First-principles data

Calculations on the HfRh<sub>3</sub>B (2 1 0) surface in Pm-3m, No. 221 with r2SCAN+rVV10 yield a surface energy of 2.73 J/m2.